AlRh in Pm-3m, vanadium diffusion by exchange with a vacancy, on Rh's site, paired with a vacancy of Rh by RPBE on r2SCAN geometries (remark: not checked against measurements; an upper bound; activation energies built on it missed their lab check) => activation energy for migration in three dimensions 3.22 eV, highest saddle-point energy for solute jumps, relative to the most stable solute–vacancy pair 3.01 eV
diffusion of the substitutional Ge–V_Al complex along the [1-10]-axis Σ3 (111) symmetric tilt grain boundary of IrAl (CsCl type) by DFT (PBEsol) (remark: not checked against measurements) => ΔE<sub>m</sub> ([1-10]) 1.42 eV, ΔE<sub>m</sub> ([11-2]) 1.42 eV, migration barrier along the easiest direction, referenced to bulk -1.13 eV, migration barrier in the easiest direction minus the bulk's, plus the segregation energy -0.63 eV
AlTi<sub>2</sub>N in P6<sub>3</sub>/mmc, Ag diffusion by exchange with a vacancy, on Al's site, paired with a vacancy of Al by r2SCAN meta-GGA (remark: not checked against measurements; activation energies built on it missed their lab check) => activation energy for migration within the (001) plane 0.80 eV, highest saddle-point energy for solute jumps, relative to the most stable solute–vacancy pair 0.71 eV
ZrSiO4 in I41/amd, Al migration by the interstitial mechanism, path: the lowest for long-range travel along one line, charge +3 by r2SCAN meta-GGA (remark: not checked against measurements) => migration barrier 0.49 eV, migration volume (positive if pressure raises the barrier) 2.7 Å³, rate of change of the diffusion barrier with equibiaxial tensile strain in the (001) plane -78 meV/%, strain coefficient of the migration energy under uniaxial tension along [100] -37 meV/%
TaB2 in P6/mmm, Pt migration by the interstitial mechanism by optB86b-vdW on r2SCAN geometries (remark: not checked against measurements) => activation energy for migration within the (001) plane 4.42 eV, upper limit on the migration energy for diffusion in all three dimensions 4.99 eV, formation energy of the highest transition state for Pt migration, referenced to bulk Pt 10.83 eV, true interstitial energy above the ground-state configuration on a host lattice site 4.81 eV, E<sub>m</sub> for the direct interstitial mechanism, solute never residing on a host site 0.08 eV
V2AlC in P63/mmc, Pd migration by the interstitial mechanism by r2SCAN meta-GGA (remark: not checked against measurements) => activation energy for migration within the (001) plane 0.47 eV, upper limit on the migration energy for diffusion in all three dimensions 9.29 eV, formation energy of the highest transition state for Pd migration, referenced to bulk Pd 2.53 eV
Si2N2O in Cmc21, K migration by the interstitial mechanism, path: the lowest for long-range travel along one line, charge +1 by DFT (PBEsol) (remark: not checked against measurements) => migration barrier 0.82 eV, migration volume (positive if pressure raises the barrier) 1.4 Å³, rate of change of the diffusion barrier with equibiaxial tensile strain in the (001) plane -28 meV/%, strain coefficient of the migration energy under uniaxial tension along [100] 17 meV/%
zinc-blende BN, S diffusing interstitially, path: the lowest for long-range travel, charge 0 by r2SCAN meta-GGA (remark: not checked against measurements) => migration barrier 4.84 eV, migration volume (positive if pressure raises the barrier) -0.4 Å³, minimum ∂E<sub>m</sub>/∂ε<sub>biax</sub> over orientations, (001) plane, tensile strain positive -162 meV/%, strain derivative of the migration barrier for biaxial strain in the (001) plane (tensile positive), maximum over orientations 177 meV/%, minimum strain derivative of the migration barrier over orientations, uniaxial stress along [110] (tensile strain positive) -123 meV/%, maximum strain derivative of the migration barrier over orientations, uniaxial stress along [110] (tensile strain positive) 255 meV/%
MoC in P-6m2, Be diffusing interstitially by PBEsol on r2SCAN geometries (remark: not checked against measurements) => activation energy for migration within the (001) plane 4.35 eV, upper limit on the migration energy for diffusion in all three dimensions 6.12 eV, formation energy of the highest transition state for Be migration, referenced to bulk Be 4.75 eV
Ta2AlC in P63/mmc, Rh migration by the interstitial mechanism by RPBE on r2SCAN geometries (remark: not checked against measurements) => activation energy for migration within the (001) plane 0.54 eV, upper limit on the migration energy for diffusion in all three dimensions 9.09 eV, formation energy of the highest transition state for Rh migration, referenced to bulk Rh 0.82 eV
W in Pm-3n, Li diffusing interstitially by PBEsol on r2SCAN geometries (remark: not checked against measurements; activation energies built on it missed their lab check) => activation energy for migration in three dimensions 0.27 eV
diffusion of the interstitial N in bulk B20 CoSi by DFT (PBEsol) (remark: the same calculation in r2SCAN missed its lab check) => migration energy 0.98 eV
TaN in P-6m2, vanadium diffusing interstitially by RPBE on r2SCAN geometries (remark: not checked against measurements) => activation energy for migration within the (001) plane 2.66 eV, activation energy for migration in three dimensions 3.16 eV, formation energy of the highest transition state for V migration, referenced to bulk V 11.81 eV
diffusion of the interstitial C along the coincidence interface of C54 TiSi2(001) with Ru(0001), matched at 1:3 surface cells, rotated by 29.9°, Ru strained by 2% and 1.4%, with a the shortest axis and c the longest by RPBE (remark: the same calculation in r2SCAN missed its lab check; an idealized interface) => ΔE<sub>m</sub> ([110]) 1.07 eV, migration activation energy in-plane, at right angles to [110] 1.29 eV, migration barrier along the easiest direction, referenced to bulk 0.23 eV, migration barrier in the easiest direction minus the bulk's, plus the segregation energy -0.43 eV
NbB<sub>2</sub> in P6/mmm, Si diffusion by exchange with a vacancy, on Nb's site, paired with a vacancy of Nb by RPBE on r2SCAN geometries (remark: not checked against measurements; a structure wasn't relaxed in its final electronic state; an upper bound; activation energies built on it missed their lab check) => activation energy for migration within the (001) plane 3.89 eV, upper limit on the migration energy for diffusion in all three dimensions 6.44 eV, highest saddle-point energy for solute jumps, relative to the most stable solute–vacancy pair 0.31 eV
Mo<sub>3</sub>Si in Pm-3n, Sn diffusion by exchange with a vacancy, on Mo's site, paired with a vacancy of Mo by RPBE on r2SCAN geometries (remark: not checked against measurements; an upper bound; activation energies built on it missed their lab check) => migration barrier E<sub>m</sub> (∥ [010]) 3.24 eV, upper limit on the migration energy for diffusion in all three dimensions 3.49 eV, highest saddle-point energy for solute jumps, relative to the most stable solute–vacancy pair 1.84 eV